Simulation summary

The (100) surface plane of Cu2La2O5 [C2/m] (12.2-Å-thick slab) was studied in r2SCAN, where its N(E) within ~0.2 eV of EF equals 0.264 states/eV per atom.
The (110) surface of V3Rh2Pt [P4/mmm] (5.7 Å film) was studied in r2SCAN+rVV10+SOC, where its N(E) within ~0.2 eV of EF equals 1.103 states/eV per atom.
Within optPBE-vdW, Ga6PdPtBa2 [R-3m] is found to have a N(E) within ~0.2 eV of EF of 0.297 states/eV per atom.
Within r2SCAN, the (100) surface plane of AuRuNb [Cmcm] (6.1-Å-thick slab) is found to have a N(E) within ~0.2 eV of EF of 0.808 states/eV per atom.